DFT results

Q: What does optB86b-vdW on r2SCAN geometries give for the point defect Biᵢ in Ta₄N₅ (I4/m) (remark: not checked against measurements; it pushes an atom of Ta off its site)?
A: The solution energy of Bi relative to bulk Bi is 7.54 eV.

Q: What does r2SCAN ΔSCF on r2SCAN+rVV10 geometries give for a W atom (in a molecule with no bond to the surface; bonded to 4 N) of intact adsorbed W(NtBu)2(NMe2)2 on low-cristobalite SiO₂ (101) facet carrying trimethylsilyloxy groups at 2.4/nm² and OH at 2.4/nm² (coverage 0.61 per nm²) (remark: not checked against measurements; one of several forms of this termination; less sure for a transition metal in a compound)?
A: The core-level W 4f7/2 binding-energy shift (relative to W bonded to 4 N in gaseous W(NtBu)2(NMe2)2) is -0.65 eV, the initial-state part of the W 4f7/2 shift (relative to W bonded to 4 N in gaseous W(NtBu)2(NMe2)2) is -0.07 eV and the final-state (screening) part of the W 4f7/2 shift (relative to W bonded to 4 N in gaseous W(NtBu)2(NMe2)2) is -0.58 eV.